LaZnGe (space group P4/nmm) | WC | D(E) averaged from about 0.2 eV below to about 0.2 eV above EF: 0.959 states/eV per atom
Ba2MnZn2P2O2 (space group No. 139), in the unit cell of Ba2MnZn2As2O2 | PBEsol | magnetic moment: 0.51 μB/atom
copper germanium sulfide (Cu2GeS3) (space group No. 44), uniaxial [001] strain of +1.2% | r²SCAN | unit cell dimension a: 3.728 Å | b: 11.06 Å | c: 5.339 Å | ρ: 4.462 g/cm³ | mean nearest-neighbour (NN) spacing: 2.249 Å | shortest Cu–neighbor distance in the first coordination shell: 2.277 Å [observed: unstrained Cu2GeS3 (tetragonal): density 4.46 g/cm³ (experimental, not X-ray)]
MgZn2Se3 (space group No. 156) | PET-OMat-S (machine-learned potential) | single-crystal elastic constant C44: 18.81 GPa | Poisson's ratio from the Hill-averaged bulk and shear moduli: 0.309 | polycrystalline longitudinal elastic wave velocity vl: 4.301 km s⁻¹ | aggregate shear-wave velocity VS: 2.262 km s⁻¹ | θD from the mean sound velocity: 258.6 K
SrInS2Cl (space group No. 12), in the unit cell of SrBiS2Cl | r²SCAN | lowest zone-center optical phonon frequency (negative if imaginary): -43.31 1/cm | orientationally averaged electronic relative permittivity εr,∞: 4.382 | directionally averaged long-wavelength refractive index: 2.093
ZrNb3C3 (space group No. 160), under 4.5 GPa pressure | r²SCAN | atomic volume: 12.8 Å³ per atom
CdAs2 (space group Pna21) | PBEsol | Hill-averaged shear modulus GH: 21.04 GPa | VRH-averaged elastic modulus E: 55.42 GPa | Poisson's ratio from the Hill-averaged bulk and shear moduli: 0.317 | polycrystalline longitudinal elastic wave velocity vl: 3.823 km s⁻¹ | aggregate shear-wave velocity VS: 1.979 km s⁻¹
PbSi3 (space group No. 156) | WC | D(E) averaged from about 0.2 eV below to about 0.2 eV above EF: 0.168 states/eV per atom | mean Fermi speed: 3.842 10⁵ m/s
Mg4SeTe3 (space group No. 160) | HSE06 | calculated min. direct gap: 2.809 eV
InAlN2 (space group No. 122), uniaxial [001] strain of -0.5% | HSE06 | calculated band gap Eg: 2.54 eV [observed: Al0.5In0.5N (alloy, wurtzite, P63mc): optical gap 2.56 eV (film, sputtered on sapphire, degenerate n-type 10^20-10^21 cm-3, Burstein-Moss shifted)]
Nb2NiSi2 (space group No. 127) | WC | D(E) averaged from about 0.2 eV below to about 0.2 eV above EF: 0.590 states/eV per atom
Li2SiSe3 (space group No. 44) | SevenNet-l3i5 (machine-learned potential) | incompressibility: 31 GPa
WMo3S6Te2 (space group No. 156) | rVV10 | calculated band gap Eg: 0.28 eV
NaLiSnO3 (space group No. 5) | r²SCAN | mean Na–neighbor distance (5 nearest neighbors): 2.280 Å | mean Li–neighbor distance (5 nearest neighbors): 2.285 Å
VNO2F6 (space group No. 65), under 1 GPa pressure | r2SCAN+D3(BJ) | calculated band gap Eg: 3.56 eV
In5PAsSb3 (space group No. 44), under 1 GPa pressure | HISS+SOC | calculated band gap Eg: 0.57 eV
CaMgTi2O6 (space group No. 146) | PBEsol | aggregate shear-wave velocity VS: 4.392 km s⁻¹ | θD from the mean sound velocity: 656.1 K
Mn5Fe (space group No. 189), +2.25% shear, axes [11-20] and [1-100] | r²SCAN (remark: without LO-TO splitting) | highest-frequency Γ mode without LO–TO splitting: 293 1/cm
ZnHg2SeTe2 (space group P3m1) | r²SCAN | lowest zone-center optical phonon frequency (negative if imaginary): 20.08 1/cm | κl,avg (300 K): 1.041 W/(m·K) | c-axis lattice thermal conductivity at 300 K: 0.853 W/(m·K) | κl,avg (300 K, no isotope scattering): 1.046 W/(m·K)
ZrAgGa2 (space group No. 123), under 4.5 GPa pressure | PBEsol (remark: without LO-TO splitting) | highest-frequency Γ mode without LO–TO splitting: 240 1/cm
Cd2Pb2SeTe3 (space group No. 156) | BEEF-vdW | enthalpy of formation: -0.38 eV per atom
Zn6S3Se2Te (space group No. 115) | r²SCAN | calculated band gap Eg: 1.52 eV
MgGa2SiN4 (space group I-42m) | PET-MAD-S 1.6 (machine-learned potential) | atomic volume: 11.0 Å³ per atom
MgTiCuIn (space group P4mm) | HSEsol | calculated band gap Eg: 0.00 eV
Hg3CdSe2Te2 (space group No. 25) | Stillinger-Weber (force field) | lowest zone-center optical phonon frequency (negative if imaginary): 42.31 1/cm
Rb3K3Hg3Te2Se (space group Imm2) | BEEF-vdW | alloy formation enthalpy from the F-43m parent compounds RbKHgTe and RbKHgSe: -0.139 meV atom⁻¹
CdZn3Pb2O8 (space group No. 166) | PET-OMAD-S (machine-learned potential) (remark: without LO-TO splitting) | highest-frequency Γ mode without LO–TO splitting: 569 1/cm
Pb2SnS3 (space group Immm), +1.5% biaxial strain in the (010) plane, other dimensions held | BLYP | calculated band gap Eg: 0.51 eV
CdZn5STe2Se3 (space group No. 8) | Stillinger-Weber (force field) | Hill-averaged shear modulus GH: 31.65 GPa | VRH-averaged elastic modulus E: 82.76 GPa | highest zone-center phonon frequency of the computed cell: 415.2 1/cm | alloy formation enthalpy from the Cm parent compounds CdZn5SSe5 and CdZn5STe5: 14.43 meV atom⁻¹ | Poisson's ratio from the Hill-averaged bulk and shear moduli: 0.307 | polycrystalline longitudinal elastic wave velocity vl: 4.615 km s⁻¹
Al4NAs3 (space group Pmm2), on the lattice of Ga4NAs3 | GFN1-xTB (tight binding) | lowest zone-center optical phonon frequency (negative if imaginary): 66.64 1/cm
KNaIn2I4 (space group No. 10) | PBEsol | CBM effective mass: 0.35 mₑ
LiHg2BSe4 (space group No. 82) | r²SCAN (remark: without LO-TO splitting) | highest-frequency Γ mode without LO–TO splitting: 559 1/cm